Computed values

Formula; Symmetry; Case; Theory; Remark; Result
Ta4N5; I4/m; interstitial tin diffusion; r2SCAN meta-GGA; -; "QTAIM charge of Sn in the ground-state configuration 2.16 e; μ(Sn) in the lowest-energy state 0 μB; relaxation volume Ω_rel of the lowest-energy state 15.7 Å3; shortest Sn–N interatomic distance in the most stable configuration 2.03 Å"
H2O* + I* → HI* + OH* step on the (001) facet of the η2 phase of CuAl with Al/Cu termination, Miller indices referred to axes b < c < a; -; -; RPBE//rev-vdW-DF2; a lower minimum lies just before the saddle; transition-state energy relative to the separately adsorbed reactants 0.97 eV
the gas-phase dissociation SiCpCl3 → SiCpCl2 + Cl; -; -; CCSD(T)//ωB97X-D3(BJ); not checked against measurements; dissociation energy at 0 K 4.77 eV
NH2NH* on Rh(211) with C5H5 preadsorbed at 1.7 nm⁻²; -; 1.78 nm² cell; rev-vdW-DF2; "this method missed its lab check on clean surfaces; the search may have missed a lower arrangement of the layer"; formation energy w.r.t. NH3(g) + H2(g) 0.55 eV
a free-standing (0001) film of 7 cation layers cut from wurtzite (P63mc) ZnO; -; 2×2 cell, with 2 × (OH⁻ added on the positive face and H⁺ added on the negative face), doped with 1 In for Zn and 1 N for O per 36 Å² cell, dopants in the outermost cation layer at the polarization's positive face; LDA on r2SCAN+rVV10 geometries; the same calculation in r2SCAN+rVV10 missed its lab check; segregation energy per In atom from the film center, negative if favored -0.962 eV per In
wurtzite GaN; P63mc; Ca on Ga's site next to Mn on Ga's site, charge +1, spin 1, about Cs symmetry, nucleus: Mn with 4 N at 1.73 to 1.83 Å, part of the defect and with the most spin; DD-PBE0 on HSE06 geometries; -; atomic spin population (Voronoi partitioning) 2.013 electrons
wurtzite AlN; P63mc; O on N's site next to Zr on Al's site, charge 0, spin 1, about Cs symmetry, nucleus: O with 3 Al at 1.82 to 1.97 Å and 1 Zr at 2.21 Å, part of the defect, 2.21 Å from the atom with the most spin; HSE06 hybrid DFT; the ground state is unsure; l = 1 component of the spin population in the atom's PAW sphere 0.035 electrons
(110) face of GaAs whose topmost Ga atoms each carry one OH and whose topmost As atoms each carry one H; -; "band of the bend of OH bonded to Ga (the higher in wavenumber of 2 such; 2 modes per cell) at the reacting site after the step O-H* + MoO2Cl2 → O-MoO2Cl* + HCl, 1.4 nm² cell"; DFT (PBEsol); "not checked against measurements; the product may have lower forms; rough, from few k-points"; infrared band strength per cell, summed over the two in-plane axes 250 km/mol
diamond-cubic Ge; Fd-3m; substitutional sulfur impurity (SGe), charge +2, no free-carrier scattering; PBEsol (partly with r2SCAN force constants) + T-matrix and Boltzmann transport; "the same calculation in r2SCAN missed its lab check on dopants that give free carriers; from a small supercell, whose images affect the defect strongly; the host's gap nearly or wholly closes in this functional; the force constants are rough; sensitive to a small gap between the defect's levels"; "lattice thermal conductivity κL (300 K, 1e17 defects/cm³) 49.9 W m⁻¹ K⁻¹; 300 K lattice thermal conductivity at a defect density of 1E18 cm-3 49.8 W m⁻¹ K⁻¹; phonon thermal conductivity at room temperature and a defect density of 1 × 10¹⁹ cm⁻³ 48.4 W m⁻¹ K⁻¹; κL at room temperature with 1 × 10²⁰ defects/cm³ 39.7 W m⁻¹ K⁻¹; lattice part of the thermal conductivity at room temperature with 1 × 10²¹ defects per cm³ 20.3 W m⁻¹ K⁻¹"
vapor-phase abstraction reaction of Zn(CH3)2 with chlorine atoms producing Zn(CH2)(CH3) and HCl; -; -; ωB97X-D3(BJ); -; "molar reaction entropy ΔrS at T = 298 K and p = 1 bar 29.3 J/(mol K); change in zero-point energy on reaction -16.6 kJ mol⁻¹"
amorphous In-Ga oxide (In:Ga = 2:1); -; "O atom (bonded to 1 In and 2 Ga; 3.67 Å from the defect) at interstitial H (charge -1; as H on metal; nearest metals In at 1.9 Å, In at 2.3 Å, Ga at 3.0 Å, Ga at 3.1 Å and In at 3.2 Å)"; r2SCAN meta-GGA; "not checked against measurements; a learned potential made the glass; usually not the lowest form at this charge; without the cell's charged background, about 0.2 eV higher per unit of positive charge; with the core hole its sign may differ"; "O 1s BE shift (initial state only) vs. mean O BE of the defect-free film -0.13 eV; initial-state chemical shift of the O 1s XPS binding energy from the same atom's defect-free value -0.06 eV"
monoclinic ZrO2(-111) ALD starting surface with 4.5 bridging hydroxyls (OH) per nm²; -; "reaction O-Zr(NEtMe)3* + OH → O-Zr(NEtMe)2(OH)* + NEtMe (ligand's substitution by a radical; following O-H* + Zr(NEtMe)4 → O-Zr(NEtMe)3* + HNEtMe; the grafted Zr is bonded to two O of the surface), 1.33 nm² cell"; ωB97M-V//r2SCAN+rVV10; not checked against measurements; reaction energy from separated reactants to separated products -1.77 eV